Simulation summary

- (001) NbSn2 surface [I4/mmm, tetragonal], 18.5 Å slab: HSEsol (remark: doubtful: it includes the strain energy of another functional's geometry) surface energy 1.25 J/m²
- α-silver gallium oxide, point defect Zr_Ga, site fraction 1/7: HSE06 substitution energy -2.97 eV